First-principles data

We ran PBEsol+DMFT on intermetallic Pt₂NiAl₃ (R3m, rhombohedral) and found that its largest lasting moment of a d shell in the paramagnet is 0.152 μB, its largest instantaneous moment of a d shell is 1.032 μB and its mass enhancement of the quasiparticles is 1.290.
When NiCoGeSi (Pmc2₁, orthorhombic) (at the lattice parameters of PdNiGeSi) is calculated with DFT-r2SCAN, the phonon-limited resistivity at 300 K is 53.0 μΩ cm.
We ran MACE-MPA-0 (machine-learned potential) on TlKSSe (I2₁2₁2₁, orthorhombic) and found that its volume is 34.2 Å³/atom.
We ran DFT-HSE06 on the niobium aluminum nitride Nb₂AlN (R-3m, rhombohedral) and found that its formation energy is -0.68 eV/atom.
We ran DFT-PBEsol on intermetallic TaV₅ (C2/m, monoclinic) and found that its density of states within about 0.4 eV of the Fermi level is 1.569 states/eV per atom and its highest zone-centre vibration of the computed cell is 264.3 cm⁻¹.
We ran DFT-HSE06 on the tin lead silicide Sn₃PbSi (R3m, rhombohedral) and found that its density of states within about 0.2 eV of the Fermi level is 0.059 states/eV per atom.
We ran DFT-HSE06 on intermetallic Au₃InSnBi (R3, rhombohedral) and found that its volume is 23.4 Å³/atom.
We ran HSEsol on Au₂Ge₂BiSb (Pm, monoclinic) (-0.5% uniaxial strain parallel to [001]) (remark: doubtful: it relaxed to a cell whose proportions differ from the given one's by over 8%) and found that its density of states within about 0.2 eV of the Fermi level is 0.382 states/eV per atom, its energy relative to the unstrained cell is 0.215 meV/atom and its uniaxial stress, positive in tension is -0.378 GPa.